DFT results

According to r²SCAN+U, perovskite NdMnO3 has an EFG V_zz (Mn) of -0.73 ×10²¹ V/m², an asymmetry parameter of the electric field gradient at Mn of 0.13, an absolute value of eQV_zz/h at the manganese nucleus of 5.81 MHz and a highest ν_NQR(Mn) of 1.74 MHz.

According to r²SCAN, Ti2Fe2Ni2GaAl (P-4m2) has an EFG V_zz (Ga) of 0.26 ×10²¹ V/m², an asymmetry parameter of the electric field gradient at Ga of 0.00, an absolute value of eQV_zz/h at the gallium nucleus of 1.09 MHz, a highest ν_NQR(Ga) of 0.546 MHz and an EFG V_zz (Al) of 0.02 ×10²¹ V/m².

At the r²SCAN+rVV10 level, BaAg2GeSe2S2 (C2) shows an EFG V_zz (Ge) of 1.54 ×10²¹ V/m², an asymmetry parameter of the electric field gradient at Ge of 0.32, an absolute value of eQV_zz/h at the germanium nucleus of 7.30 MHz, a highest ν_NQR(Ge) of 1.21 MHz, an EFG V_zz (Se) of 28.7 ×10²¹ V/m² and an asymmetry parameter of the electric field gradient at Se of 0.69.

At the r²SCAN level, TlCuHfS3 (Cmcm) shows an EFG V_zz (Hf) of 7.43 ×10²¹ V/m², an asymmetry parameter of the electric field gradient at Hf of 0.07, an absolute value of eQV_zz/h at the hafnium nucleus of 606 MHz and a highest ν_NQR(Hf) of 130 MHz.

According to r²SCAN, Fe3NiSb12 (R-3) has an EFG V_zz (Fe) of 6.44 ×10²¹ V/m², an asymmetry parameter of the electric field gradient at Fe of 0.30, an EFG V_zz (Ni) of -1.27 ×10²¹ V/m², an asymmetry parameter of the electric field gradient at Ni of 0.32, an absolute value of eQV_zz/h at the nickel nucleus of 4.99 MHz and a highest ν_NQR(Ni) of 2.54 MHz.

According to r²SCAN, Ni4Zn3Si (P4/mmm) has an EFG V_zz (Si) of -1.39 ×10²¹ V/m² and an asymmetry parameter of the electric field gradient at Si of 0.00.

At the r²SCAN level, ZnTiSb2O6 (P1) shows an EFG V_zz (Zn) of -4.07 ×10²¹ V/m², an asymmetry parameter of the electric field gradient at Zn of 0.56, an absolute value of eQV_zz/h at the zinc nucleus of 12.0 MHz, a highest ν_NQR(Zn) of 3.41 MHz, an EFG V_zz (Ti) of 3.85 ×10²¹ V/m² and an asymmetry parameter of the electric field gradient at Ti of 0.81.

According to r²SCAN, Y2ScRhAl3Si2 (Amm2) has an EFG V_zz (Y) of 2.82 ×10²¹ V/m², an asymmetry parameter of the electric field gradient at Y of 0.37, an EFG V_zz (Sc) of 1.33 ×10²¹ V/m², an asymmetry parameter of the electric field gradient at Sc of 0.49, an absolute value of eQV_zz/h at the scandium nucleus of 7.09 MHz and a highest ν_NQR(Sc) of 1.48 MHz.